Simulation summary

* B2 YTl, (111) face: DFT-PBE WF 3.56 eV
* Th2COSe in P63mc, No. 186: hybrid DFT (HSE06) computed electronic band gap 1.79 eV
* silicon with an initial As concentration of 6×10²⁰ cm⁻³ in the top 22 nm and 3×10¹⁸ cm⁻³ background B, after 0.04 s of diffusion at 1250 °C and 0.5 times the interstitial level: our DFT code (PBEsol) junction shift due to drive-in 6.22 nm, sheet resistance 252 Ω/sq, profile slope at xj 0.858 nm/decade, electrically active impurity concentration at the surface 20.5 10¹⁹ cm⁻³
* NbO(PO4) in P4/n, (001) surface: DFT (r2SCAN) ionisation potential (IP) with the slab's exchange-correlation functional 9.31 eV, χ (same functional as the slab calculation) 5.49 eV
* ThRhSi3 in I4mm, No. 107, (112) face: DFT (r2SCAN) surface energy per unit area 1.36 J m-2
* NV⁻ center in 3C-SiC with one Sn and two Ge cap atoms under (+1.6, +0.4, 0)% strain: PBE spin-spin tensor zero-field splitting parameter D 1441 MHz, zero-field splitting parameter E 153 MHz
* GaN: GaN with 4 H added, structure 7e2d38: DFT (r2SCAN) energy change from the start -4.80 eV
* Ge, doped with 10^19.8 cm⁻³ Ga, grown at 820 °C: HSE (25% exact exchange in Si, 33% in Ge) defect energies with mass action log10 p (cm^-3) 19.80, base-10 logarithm of the equilibrium solubility in cm⁻³ 20.66, μ − μ_sat -0.548 eV
* Li3CaH5 in Cmcm, No. 63: DFT-PBE theoretical density 1.24 g/cm3, signed distance to the hull of all other phases (positive above) 50 meV/atom, cohesive energy 2.42 eV per atom
* RaAc2Pd2Pt in Cmcm, No. 63: r2SCAN+rVV10 atomic volume 29.0 Å3/atom
* Hf2CuCd in P4/nmm: DFT (r2SCAN) theoretical density 11.66 g/cm3, cohesive energy 4.60 eV per atom, N(EF) 0.433 per eV per atom
* MFS-type SiO2 at 350 K and 2 bar: PBE-D3(BJ) energy relative to quartz 10.4 kJ/mol per T
* H3C-Si-CH2-Si-NH2 dimer configuration (strain ε = −1%): r2SCAN ΔSCF with a full core hole 2p core-level shift (CLS) of the left silicon atom 0.74 eV, ΔBE(Si 2p, right atom) 0.71 eV
* Hg2GeO4 in C2/c, No. 15: DFT (r2SCAN) heat of formation -0.98 eV per atom
* NbN/1.4 nm HfO2/0.8 nm SiO2 (cap plane: 1 Al, O plane: 3 N, contact plane: 1 Re + 3 W, 2nd plane: 4 C): VASP (PBE) VGS(th) 0.437 V, log₁₀(J_gate) -3.31 A/cm², channel charge Qch/q 3.75 10¹²/cm², effective work function (EWF) 4.64 eV
* crystal of Ga2O3 grown under hydrogen at 10^0 bar, anion share 1 and a temperature of 750 °C, with magnesium doping of 10^16 per cm³: our DFT code (r2SCAN) (remark: hydrogen from H2 or its compound with the anion, whichever gives it the lower chemical potential) acceptor level above the valence band maximum 0.385 eV
* PbMgCl6 in C2: r2SCAN+rVV10 theoretical density 3.53 g/cm3, signed distance to the hull of all other phases (positive above) 42 meV/atom, cohesive energy 2.99 eV per atom
* Re4Ga3Si5 in P4mm, (001) surface: RPBE RPBE adsorption energy of C 2.47 eV, RPBE adsorption energy of O 0.01 eV, RPBE adsorption energy of C relative to that of O 2.46 eV
* Li2Ca3S4 in C2/c, No. 15: DFT (r2SCAN) atomic volume 21.1 Å3/atom
* rutile TiO2 in P42/mnm, No. 136: DFT (r2SCAN) heat of formation -3.31 eV per atom [measured: formation enthalpy -942 kJ/mol, or -3.25 eV/atom (rutile, 298 K)]
* ⅓ F + ⅓ NC + ⅓ P on Si(111) at +3% strain: our DFT code (LDA) energy change upon grafting -0.303 eV per site, ionisation potential 7.07 eV, electron affinity χs 6.79 eV
* NiPdO4 in P21/c, No. 14, (011) face: r2SCAN+rVV10 electron affinity at the semilocal level 7.36 eV, ionization energy (IE) calculated with a semilocal XC functional 7.79 eV
* Si: silicon with 3 B, 1 N and 1 H added, and 3 Si removed, in charge state −2, structure 17067d: our DFT code (PBEsol) energy change from the start -0.80 eV
* Th3O4Se2 in I4/mmm, No. 139: DFT (r2SCAN) atomic volume 17.7 Å3/atom
* MoSe2: monolayer MoSe2 with 3 H added and 2 Se removed, structure 2d6da5: our DFT code (PBEsol) energy change from the start -3.21 eV
* C15 LaRh2 in Fd-3m: DFT (r2SCAN) theoretical density 10.22 g/cm3, signed distance to the hull of all other phases (positive above) -105 meV/atom, cohesive energy 5.67 eV per atom, N(EF) 0.41 per eV per atom
* LiTiO(PO4) in Aem2, No. 39: DFT (r2SCAN) heat of formation -2.79 eV per atom
* NaAuGe in Imm2, No. 44, (011) face: DFT-PBE surface energy per unit area 0.42 J m-2
* LiSbTeO6 in P312, No. 149, (0001) face: r2SCAN+rVV10 ionization energy (IE) calculated with a semilocal XC functional 8.09 eV, electron affinity at the semilocal level 5.29 eV
* TlBO3 in R-3c, No. 167, (10-14) face: HSE06, with the vacuum from r2SCAN+rVV10 ionisation energy calculated with HSE06 7.91 eV, HSE06 electron affinity 5.60 eV
* Si7P6S2 in P2/m, No. 10: DFT (r2SCAN) theoretical density 1.96 g/cm3, signed distance to the hull of all other phases (positive above) 43 meV/atom, cohesive energy 4.18 eV per atom
* TlSc2InS4 in P-6m2, No. 187: r2SCAN+rVV10 net spin moment 0.00 μB per atom